First-principles data

V(110) on LaScO₃(010) by r2SCAN+rVV10 -> interlayer distance at the interface 1.28 Å
orthorhombic Pt₂Ge₃(100)/tetragonal FeNi(100) by r2SCAN+rVV10 -> work of interfacial separation 3.64 J/m^2, minimum interfacial distance 2.28 Å, contact potential across the interface 0.168 eV
I4/mmm Y2BiO2(101) on Pmc21 AlGaN2(100) [wurtzite (11-20)] by r2SCAN+rVV10 with HSE06 band edges (remark: this method failed a lab check: a barrier's change between two metals on one substrate) -> Schottky barrier height for electrons 1.12 eV, Schottky barrier height for holes 3.26 eV
film of tetragonal SrS₂(112) on hexagonal WSe₂(0001) by r2SCAN+rVV10 with HSE06 band edges -> valence band discontinuity ΔEv (positive if higher in SrS₂) 0.713 eV, conduction band discontinuity ΔEc (positive if higher in SrS₂) 1.67 eV
YGe on Si(001) by r²SCAN -> specific interface energy γi 0.305 J/m^2
L12 VRh₃(111)/orthorhombic RuAs₂(010) interface by r2SCAN+rVV10 with HSE06 band edges (remark: this method failed a lab check: a barrier's change between two metals on one substrate) -> Schottky barrier height for electrons 0.0663 eV, Schottky barrier height for holes 0.932 eV
Ge/InₓGa₁₋ₓP (x = 0.5) on a (110) GaAs substrate by HSE06 with spin–orbit coupling (remark: this method failed a lab check: barrier for electrons) -> conduction band discontinuity ΔEc (positive if higher in In₀.₅Ga₀.₅P) 0.234 eV
Fd-3m MgCu2(110) on P21/c SrBiO3(010) by r2SCAN+rVV10 (remark: this method failed a lab check: work of separation) -> work of interfacial separation 2.84 J/m^2
P-3m1 PtSe2(0001) on F-43m BN(110) by r2SCAN+rVV10 with HSE06 band edges (remark: this method failed a lab check: a barrier's change between two metals on one substrate) -> Schottky barrier height for electrons 2.67 eV, Schottky barrier height for holes 3.12 eV
1T-PdTe₂(0001)/zinc-blende BeTe(110) interface by r2SCAN+rVV10 with HSE06 band edges (remark: this method failed a lab check: a barrier's change between two metals on one substrate) -> Schottky barrier height for electrons 1.74 eV, Schottky barrier height for holes 0.642 eV
Hf4N3 (space group R-3m) by r²SCAN -> calculated density 13.55 g/cm3, signed distance to the hull of all other phases (positive above) 7 meV per atom, cohesive energy Ec 7.38 eV atom⁻¹, D(EF) 0.29 per eV per atom
orthorhombic GeSe(001)/monoclinic SrNb₂O₆(010) by r2SCAN+rVV10 -> work of interfacial separation 0.656 J/m^2, minimum interfacial distance 1.92 Å, interface dipole 0.381 eV
film of tetragonal GeO₂(100) on orthorhombic ScAlO₃(001) by r2SCAN+rVV10 with HSE06 band edges -> valence band discontinuity ΔEv (positive if higher in GeO₂) 0.425 eV, conduction band discontinuity ΔEc (positive if higher in GeO₂) -2.36 eV
film of pyroxene-type BiGaO₃(001) on orthorhombic Bi₂TeO₆(010) by r2SCAN+rVV10 with HSE06 band edges -> valence band discontinuity ΔEv (positive if higher in BiGaO₃) 1.50 eV, conduction band discontinuity ΔEc (positive if higher in BiGaO₃) 1.47 eV
P3121 GaPO4(0001) on R-3m Sr3P2O8(0001) by r2SCAN+rVV10 with HSE06 band edges -> valence band discontinuity ΔEv (positive if higher in GaPO₄) -0.355 eV, conduction band discontinuity ΔEc (positive if higher in GaPO₄) -1.18 eV
bilayer Nb3SiTe6 by r2SCAN+rVV10 (remark: this method failed a lab check: work of separation) -> interlayer separation energy 0.367 J/m^2
Pm-3n W(100) on P42/mnm MgF2(110) by r2SCAN+rVV10 (remark: this method failed a lab check: work of separation) -> work of interfacial separation 0.715 J/m^2
1L-SnS contacted by Ru(0001) by r2SCAN+rVV10 with HSE06 band edges (remark: the sheet didn't stay whole; this method failed a lab check: a barrier's change between two contacts, against spectra) -> Schottky barrier height for electrons 0.880 eV, Schottky barrier height for holes 1.26 eV
C40 NbGe₂(0001)/cubic InAs(111)A by r2SCAN+rVV10 -> minimum interfacial distance 2.34 Å, interface dipole -0.364 eV
Fm-3m PbSe(111) on Fd-3m Si(111), fit 3 by r2SCAN+rVV10 -> minimum interfacial distance 2.27 Å
tetragonal Sn(110)/orthorhombic Co₂Si(001) by r2SCAN+rVV10 -> work of interfacial separation 2.47 J/m^2, minimum interfacial distance 2.46 Å, contact potential across the interface -0.286 eV
P63/mmc AlTi4N3(0001) on Fm-3m TiC(100) by r2SCAN+rVV10 -> work of interfacial separation 4.27 J/m^2, minimum interfacial distance 2.19 Å, contact potential across the interface 0.325 eV
face-centered cubic Ag(110)/orthorhombic SrCaSi(001) by r2SCAN+rVV10 (remark: this method failed a lab check: work of separation) -> work of interfacial separation 1.59 J/m^2
hexagonal TaSi₂(101̄0)/cubic Ca₃SnO(110) by r2SCAN+rVV10 (remark: this method failed a lab check: work of separation) -> work of interfacial separation 2.11 J/m^2